Calculated properties

## Al(CH3CH(CH2)CH3)(EtCp) adsorbed on Al-terminated RuAl(100)
r2SCAN+rVV10//rev-vdW-DF2 results
remark: the same calculation in rev-vdW-DF2 missed its lab check
formation energy with Al(s), CH4(g) and H2(g) as reference states: 9.50 eV

## Al on Mo's site in a stack of monoclinic HfO2(010) between Mo(110) electrodes with 5.6 more O per nm², electrode surface layer at interface 1, local coordination 9×Mo + 2×O, areal concentration 9.4×10¹³ cm⁻²
r2SCAN results
remark: one site in one model; only its sign was checked against measurements
Δφ_bn (positive if EWF rises): -0.02 eV

## GaN(0001) (initially 0.75 ML OH + 0.25 ML H2O filling the Ga top sites) with 1.0 Br atoms per nm² in place of OH, 1.05 nm² supercell
r2SCAN+rVV10 results
remark: the polar slab has an unscreened field; the starting surface has a lower form
mean net atomic charge (Bader) of added Br with 1 Ga neighbours: -0.58 e
average Br–Ga distance for added Br with 1 bonded Ga neighbours: 2.360 Å

## pristine Ru(0001), surface Ru atom (bonded to 9 Ru, and to Zn of the adsorbate; level with the adsorbate-free surface's top heavy atom; one of 3 alike) beside reacted ZnMe2 (split into CH3Zn (on Ru) and CH3 (on Ru)), adsorbate coverage of 0.99 per nm²
r2SCAN+rVV10 results
remark: other products may be lower
minimum Ru–Ru bond length: 2.58 Å
maximum Ru–Ru bond length: 2.73 Å
interatomic distance of the Ru-Zn bond (substrate to adsorbate): 2.68 Å

## reaction Rh(Me-amd)* → Rh* + Me-amd* on Rh(111), Me-amd: N,N'-dimethylacetamidinate
r2SCAN+rVV10//rev-vdW-DF2 results
remark: the same calculation in rev-vdW-DF2 missed its lab check; the saddle has no imaginary mode on a rigid slab; the slab's lower magnetic state isn't used
E_a from the adsorbed reactant: 0.14 eV

## bare Mo(110) surface, reaction HfCl4 → HfCl3* + Cl* at a full inhibitor layer of aniline (bound by aniline → C6H6N* + ½ H2; 2.6 per nm²), surface cell area 1.54 nm²
r2SCAN+rVV10 results
remark: not checked against measurements; an unconfirmed saddle; the inhibitors move aside, over an unknown barrier
transition-state energy relative to the separated reactants: 0.38 eV
activation energy E_a referenced to the adsorbed state: 1.09 eV
shift of the transition-state energy by the inhibitor, inhibited less uninhibited surface, each at its best site: 3.56 eV

## the reaction Ti(CH3)2* + H* → Ti(CH3)* + CH4* on Si-terminated C49-TiSi2(021) (axes a < c < b)
harmonic transition-state theory on r2SCAN+rVV10//rev-vdW-DF2 results
remark: the same calculation in rev-vdW-DF2 missed its lab check on barriers; a bond is so stretched that an adsorbate may be little more than its pieces; the barrier may be far too high, as the path may not begin at the reactant's lowest pose; the path may not begin at the reactant's pose
log10 of the forward reaction rate per site in s⁻¹ at unit coverages and 200 °C: 0.8
log10 of the forward reaction rate per site in s⁻¹ at unit coverages and 300 °C: 3.1
log10 of the forward reaction rate per site in s⁻¹ at unit coverages and 400 °C: 4.7

## isolated neutral Nb–Ir diatomic system, lowest potential curve found, separated-atom asymptote set to zero
scalar-relativistic LDA results
remark: not checked against measurements; lacks spin-orbit coupling, which matters here
interaction energy at a separation of 1.1 Å: 134.3 eV
interaction energy at a separation of 1.2 Å: 78.95 eV
interaction energy at a separation of 1.3 Å: 44.64 eV
interaction energy at a separation of 1.4 Å: 23.13 eV
interaction energy at a separation of 1.5 Å: 9.865 eV
interaction energy at a separation of 1.6 Å: 1.790 eV

## low-density amorphous structure of InGaZnO4 at 4.75 grams per cubic centimetre, O atom (bonded to 2 In, 1 Ga and 1 Zn; to 1 In, 1 Ga and 2 Zn without the defect; 1.80 Å from the defect) at an O vacancy (charge 0; the missing O was bonded to 3 In and 1 Ga; nearest metals In at 2.0 Å, Ga at 2.0 Å, In at 2.2 Å, In at 2.5 Å and Zn at 3.5 Å)
r2SCAN results
remark: such values missed their lab check; a learned potential made the glass
oxygen-17 quadrupolar coupling C_Q: -1.91 MHz
asymmetry η_Q of the quadrupole coupling tensor: 0.88

## gaseous StBu, name: tert-butanethiyl radical
CCSD(T)//ωB97X-D3(BJ) results
remark: not checked against measurements
vertical IE: 8.83 eV
adiabatic ionisation potential (AIP) for forming the rearranged cation: 6.46 eV
vertical first electron affinity: 1.98 eV
E(neutral) − E(anion) at the anion's equilibrium geometry: 2.10 eV

## gaseous BFBr2, name: dibromofluoroborane
PBE0-D3(BJ)//ωB97X-D3(BJ) results
vertical IE: 10.75 eV
IP_ad: 10.53 eV

## AlN(0001) with NH2 (θ = 3/4) and NH3 (θ = 1/4) coadsorbed on separate top-layer Al atoms, surface N atom (bonded to 3 H and Al; donating 2 H bonds to N, donating an H bond to O; 0.1 Å below the adsorbate-free surface's top heavy atom) beside reacted acetic acid (split into C2H3O2 (with no bond to the surface) and H (on N)), adsorbate coverage of 1.00 per nm²
PBEsol ΔSCF on r2SCAN+rVV10 geometries results
remark: its lab check passed, but had no case like this; the slab has an unscreened polarization field; the slab's own field lowers the top's lines by roughly 0.55 eV against the substrate's; other products may be lower
N 1s core ionization energy (relative to the vacuum level of the surface with no adsorbate, calibrated using one experimental peak): 402.90 eV
XPS chemical shift of N 1s from the substrate component: 2.05 eV

## α-cristobalite SiO2(101) with 4.9 single silanols per nm², F atom (in F4HW; bonded to W; accepting an H bond from O; one of 4 alike) of the adsorbed product of the step O-WF5* + Si2H6 → O-WHF4* + SiH2(SiH3)F (earlier: WF6 binds at O-H and loses F as HF), coverage 0.61 per nm²
r2SCAN on r2SCAN+rVV10 geometries results
remark: the product may have lower forms
initial-state Bader charge of F (no core hole): -0.62 e
initial-state F 1s CLS range over like atoms (max − min): 0.41 eV

## Ga0.75Sc0.25N in the NaCl (B1) structure containing 25% aluminum on the metal sites, cell and ions relaxed to zero stress, single Ga24Sc12Al12N48 SQS cell
PBEsol results
lattice constant a: 4.253 Å

## freestanding (100)-oriented antipolar Pbca ZrO2 thin film with a thickness of 6 cation layers, uncapped and unpassivated, modeled in a 1×2 cell, hkl referred to a 10.1 × 5.3 × 5.1 Å unit cell
r2SCAN+rVV10 results
remark: not checked against measurements
mean bond distance from surface O to its 2 nearest-neighbor cations: 1.99 Å
mean bond distance from surface O to its 4 nearest-neighbor cations: 2.23 Å

## chlorine-terminated Si(111) surface, reaction P(SiH3)3(g) + Cl* → P(SiH3)2* + SiH3Cl(g) (exchange with a surface group; the two bonds swap partners) at a surface Si atom, cell area 1.15 nm²
r2SCAN+rVV10 results
remark: not checked against measurements
pre-reaction adsorption energy (negative = energetically favorable): -0.33 eV
overall reaction energy ΔE (isolated reactants → isolated products): 0.59 eV
reaction energy from isolated reactants to adsorbed products (before desorption): 0.33 eV
volatile by-product desorption energy: 0.25 eV

## beta-Ga2O3 in C2/m, Pt on Ga's site, in its lowest form at each charge
HSE06 results
remark: not checked against measurements
relaxation volume in charge state 0: 6.0 Å^3

## amorphous In-Ga-Zn oxide (In:Ga:Zn = 5:1:3), O atom (bonded to 2 In and 2 Zn; 3.48 Å from the defect) at an O vacancy holding one H (charge +1; as H on metal; the missing O was bonded to 3 In and 1 Zn; nearest metals In at 2.0 Å, In at 2.2 Å, Zn at 2.2 Å, In at 2.7 Å and In at 3.5 Å)
r2SCAN results
remark: not checked against measurements; a learned potential made the glass; without the cell's charged background, about 0.2 eV higher per unit of positive charge; with the core hole its sign may differ
initial-state O 1s core-level shift (CLS) from the mean O binding energy in the defect-free film: 0.48 eV
defect-induced initial-state shift in the O 1s binding energy of the same atom: 0.23 eV

## aqueous cleavage of the Si-O bond of Si(OH)3-OCH3 (a cluster model of deposited SiO2) by F⁻, 3 additional explicit water molecules, 1 M etchant, associative mechanism
r2SCAN-D4/SMD//B3LYP-D4 results
remark: this method missed its lab check; the change with temperature is unreliable
per-bond log10 TST rate (rate in s⁻¹) for 1 M etchant at T = 80 °C: 2.4

## ZB InAs, interstitial Mg (Mg_i), chemical potentials referenced to the elemental phases
r2SCAN+rVV10 with HSE06 band edges results
remark: a lower state may be missing; not checked against measurements
midgap formation energy: -0.50 eV
most stable charge state with the Fermi level at midgap: 2 e

## the gas-phase reaction GeMe3(NEt2) → GeMe2(NEt2) + Me
ωB97M-V//PBE0-D3(BJ) results
bond dissociation enthalpy at 298 K: 322.1 kJ mol⁻¹
Gibbs free energy change of the reaction at 298 K and 1 bar: 274 kJ mol⁻¹
Gibbs free energy change of the reaction at 500 K and 1 bar: 240 kJ mol⁻¹
Gibbs free energy change of the reaction at 700 K and 1 bar: 207 kJ mol⁻¹

## an isolated pair of neutral B and Zr atoms, lowest electronic state found, relative to the separate atoms
scalar-relativistic MP2 results
remark: not checked against measurements
interaction energy at a separation of 1.5 Å: 0.178 eV
interaction energy at a separation of 1.6 Å: -1.321 eV
interaction energy at a separation of 1.8 Å: -2.240 eV

## gas-phase dissociation SiMe3(iPr)⁺ → SiMe3 + iPr⁺
ωB97M-V//ωB97X-D3(BJ) results
remark: not checked against measurements
0 K dissociation energy: 2.47 eV

## aqueous cleavage of the Si-N bond of Si(OH)3-NHSiH3 (a cluster model of silicon nitride) by NH2OH (by its O), 3 additional explicit water molecules, 1 M etchant, associative mechanism
PBE0-D3(BJ)/SMD//B3LYP-D4 results
remark: this method missed its lab check
ΔG_RC relative to isolated reactants (T = 25 °C): 8.6 kJ mol⁻¹
free energy of the Si–O bond-forming transition state TS1 relative to the isolated reactants at 25 °C: 76.3 kJ mol⁻¹
ΔG of the first intermediate (adduct) vs. separated reactants at 25 °C: 52.3 kJ mol⁻¹
ΔG(separated reactants → TS2) at 25 °C (H transfer): 49.8 kJ mol⁻¹
Gibbs free energy change from the separated reactants to the second intermediate, an adduct, at 25 °C: 38.5 kJ mol⁻¹
relative Gibbs energy of TS3 (Si-N scission, 25 °C, separated reactants = 0): 42.9 kJ mol⁻¹

## Pt(111)/Pca2_1-ZrO2(111)/Pt(111) junction in short circuit, 6-cation-layer monodomain film, abrupt interfaces, face-centered cubic platinum strained to match, cubic fluorite as the polarization reference
r2SCAN+rVV10 results
remark: not checked against measurements
mid-film out-of-plane polarization as a fraction of the bulk value: 97 %

## HF2⁻ attack on the germanium model cluster GeH(GeH3)(OH)-H in water with cleavage of the Ge–H bond, direct reaction in 1 M etchant without forming an adduct, 3 extra explicit solvent waters
PBE0-D3(BJ)/SMD//B3LYP-D4 results
remark: this method missed its lab check
ΔG_RC relative to isolated reactants (T = 25 °C): 18.6 kJ mol⁻¹
activation free energy ΔG‡ for Ge–H scission with Ge–F bond formation and H transfer at 25 °C (referenced to infinitely separated reactants): 115.6 kJ mol⁻¹
G_rel of the product complex (25 °C, reference: infinitely separated reactants): 7.2 kJ mol⁻¹

## gas-phase dissociative electron attachment e⁻ + TiCl3(SMe) → TiCl2(SMe) + Cl⁻
B2GP-PLYP-D3(BJ)//ωB97X-D3(BJ) results
remark: not checked against measurements
thermodynamic threshold energy at 0 K: 0.76 eV

## monoclinic HfO2 in P21/c, Fe on Hf's site, charge +2, spin 3, about C1 symmetry, nucleus: Fe with 6 O at 1.80 to 2.21 Å, part of the defect and with the most spin
HSE06 results
remark: transition-metal guests' couplings missed their lab check; a lower, rearranged state exists; the orbital term is left out, and may be large
⁵⁷Fe hyperfine coupling constant A_1 (principal values A_1, A_2, A_3 in order of increasing magnitude): -4.74 MHz
intermediate-magnitude eigenvalue of the iron-57 hyperfine A-tensor: -11.2 MHz
largest-magnitude principal value of the ⁵⁷Fe hyperfine tensor: -11.4 MHz
core polarisation contribution to the ⁵⁷Fe Fermi contact coupling: -20.8 MHz

## vacancy-compensated Si-doped GaN in the layered hexagonal phase, kept flat, with 6.25% Si and 2.08% vacancies per cation site, cell and ions relaxed to zero stress, single Ga44Si3N48 SQS cell
HSE06 on r2SCAN+rVV10 geometries results
remark: this method missed its lab check
theoretical band gap E_g (counting any defect levels): 2.63 eV

## the gas-phase dissociative ionization e⁻ + SnMe2(iPr) → SnMe2 + iPr⁺ + 2 e⁻
PBE0-D3(BJ)//ωB97X-D3(BJ) results
remark: not checked against measurements
thermodynamic threshold energy at 0 K: 8.69 eV

## H interstitial near the interfaces of Hf0.5Zr0.5O2 on SiO2 on Si(001), 1.0 Å into the Si from interface 1, the upper (001) face of Si against SiO2, bonded to 2 Si at charge +1, bonded to 1 Si at charge -1
HSE06 results
remark: one site in one model
net magnetic moment (spin only) in charge state +1: 0.00 μ_B
d(H–Si), shortest bond of the H atom, q = +1: 1.576 Å
IAO charge of the H atom, charge state +1: -0.17 e

## Si-doped monoclinic HfO2 (P21/c) with 6.25% of cation sites substituted, Hf30Si2O64 SQS supercell, one configuration, matched to the polar phase's (111) plane at 0% biaxial strain, own lowest-energy orientation
PBEsol results
remark: not checked against measurements; the monoclinic phase is strongly distorted
relative energy (polar Pca2_1 film = 0): 3.3 meV per formula unit